Ru5Si3 (Pbam), neutral Si vacancy (13-fold site), 32-atom cell by r2SCAN meta-GGA → density of electronic states g(E) within roughly 0.4 eV on either side of the Fermi level 0.717 states/eV per atom
monoclinic ordered Zr0.5Ti0.5S3 (No. 6), ultrathin sheet, 2L by PBE+D3(BJ) (remark: doubtful) → E_vac − E_CBM 5.37 eV
3R-MoSSe, ultrathin sheet, layer number N = 1 by PET-OMAD-S (machine-learned potential) (remark: doubtful: it includes the strain energy of another functional's geometry) → formation energy per atom -0.83 eV/atom
orthorhombic Hf2Zr3C2N3 (No. 71), (0 1 0) surface plane, 6.8 Å slab by PET-OMAD-S (machine-learned potential) → γ_surf 1.64 J m⁻²
tetragonal ordered Hf0.5Ti0.5O2 (No. 119), Ta on the Ti site (TaTi), substituted fraction x = 1/5 by WC (remark: doubtful: it includes the strain energy of another functional's geometry) → energy of substitution 0.79 eV
MgV2O6 (C2/m) by LAK → calculated band gap E_g 2.80 eV
In2Ga2Se3Te, ultrathin sheet by HSE06+D3(BJ) → calculated widest band gap in the vicinity of the Fermi level 1.985 eV, calculated energy gap between occupied and unoccupied states 1.985 eV
Ta3Nb2VN6 (P31m) by PET-OMAD-S (machine-learned potential) → C44 186.8 GPa, largest normal-mode wavenumber at the simulation cell's Brillouin-zone center 694.0 cm-1, alloy formation enthalpy from the P31m parent compounds TaNbN2 and TaVN2 -6.765 meV per atom
monoclinic Mg4Zn3O7 (No. 12), neutral Zn vacancy (VZn) (site 2 of 2), supercell of 56 atoms by r²SCAN+D4 (remark: doubtful: the moment doesn't fit the electron count, so bands are partly filled on this k-mesh) → net μ_spin per cell 0.667 μB, highest spin moment of any atom 0.137 μB
CdI2-type RhTe2, (10-10) surface plane, 10.2 Å slab by DFT (PBEsol) → γ_surf 0.83 J m⁻²
ordered CrBr1.5Cl1.5, ultrathin sheet by DFT (PBE) (remark: doubtful) → E_vac − E_CBM 4.52 eV
monoclinic TiSnSe4 (No. 10) by PBE+D3(BJ) → volume 23.4 A^3/atom
HfCd, thin film exposing the (110) face, thickness ≈ 9 Å, indexed as {100} in the underlying cubic cell, Tl substituted for the outermost Cd by DFT-LDA → density of electronic states g(E) within roughly 0.2 eV on either side of the Fermi level 0.929 states/eV per atom
rhombohedral Ga5PAs2Sb2 (No. 160), (11-20) surface plane, 4.1 Å slab by DFT-LDA → ionisation energy 5.24 eV
Sc2AlRu (P4/mmm) by DFT (PBE) → elastic Debye temperature θ_D 434.3 K
GaP by DFT (PBEsol) → longitudinal acoustic velocity (polycrystalline average) 6.126 km s⁻¹, transverse elastic wave velocity in the polycrystal 3.573 km s⁻¹, elastic Debye temperature θ_D 434.1 K; vs lab value: longitudinal speed of sound = 6.33 km/s, transverse speed of sound = 3.75 km/s, Debye temperature = 456 K (zincblende)
trigonal InGaNAs (No. 156), (11-20) surface plane, 3.7 Å slab by DFT (PBE) → ionisation energy 5.12 eV
orthorhombic Zr2HfTiO8 (No. 71), neutral Hf-on-Zr antisite defect (HfZr), supercell of 36 atoms by DFT (PBEsol) → avg. 1NN radial relaxation around the defect (+ outward, − inward) -0.016 Å, largest displacement magnitude among host-lattice atoms 0.021 Å
trigonal MgZnSSe (No. 156), (11-20) surface plane, 6.0 Å slab by revPBE+D3(BJ) (remark: doubtful: it includes the strain energy of another functional's geometry) → γ_surf 0.64 J m⁻²
tetragonal Fe2PCl (No. 99), ultrathin sheet, 4L by rev-vdW-DF2 (remark: doubtful) → density of electronic states g(E) within roughly 0.2 eV on either side of the Fermi level 0.726 states/eV per atom
trigonal ordered Mg0.5Cd0.5Se (No. 156), (11-20) surface plane, 8.6 Å slab by DFT (PBEsol) → E_vac − E_CBM 4.12 eV
Cu3In2GaS3Se3 (P31m) by DFT (PBEsol) → formation energy per atom -0.39 eV/atom
rock-salt AgCl (No. 225), (1 1 0) surface plane, 9.6 Å slab by DFT (PBE) → E_vac − E_CBM 4.53 eV; vs lab value: AgCl (Fm-3m): electron affinity = 3 eV
fluorite CdF2, (1 1 1) surface plane, 12.5 Å slab by DFT (PBEsol) → ionisation energy 8.25 eV; vs lab value: CdF2 (Fm-3m): ionisation energy = 11.7 eV (photoemission threshold, UPS)
orthorhombic KAuS (No. 63), (1 0 0) surface plane, 6.3 Å slab by HSE06@PBE → E_vac − E_CBM 2.19 eV
rhombohedral AlCu (No. 166), (11-20) surface plane, 4.2 Å slab by DFT (PBE) → γ_surf 1.24 J m⁻²
monoclinic Ta3Nb4VN8 (No. 8), neutral Nb vacancy (Vac_Nb) (site 2 of 4), supercell of 32 atoms by r2SCAN meta-GGA → density of electronic states g(E) within roughly 0.4 eV on either side of the Fermi level 0.207 states/eV per atom
Pt by WC (remark: doubtful) → density of electronic states g(E) within roughly 0.4 eV on either side of the Fermi level 1.524 states/eV per atom
orthorhombic PdS2 (No. 61), ultrathin sheet, 3L by rev-vdW-DF2 → average nearest-neighbor distance ⟨d_NN⟩ 2.190 Å, height difference Δz between the highest and lowest atoms 8.809 Å, mean interlayer d-spacing 3.749 Å
trigonal GeGa2Sb2Te7 (No. 156), Pb on the Ga site (PbGa) (site 1 of 2), substituted fraction x = 1/8 by rVV10 → density of electronic states g(E) within roughly 0.4 eV on either side of the Fermi level 0.448 states/eV per atom
trigonal ordered Cd0.5Hg0.5S (No. 156), (11-20) surface plane, 8.3 Å slab by DFT (PBEsol) → ionisation energy 5.91 eV
InSb, thin film exposing the (10-10) face, t ≈ 12 Å, outermost Sb atoms replaced with Bi by DFT (PBEsol) → average nearest-neighbor distance ⟨d_NN⟩ 2.817 Å, height difference Δz between the highest and lowest atoms 10.14 Å, nearest-neighbor distance between a substituted site and the rest of the film 2.822 Å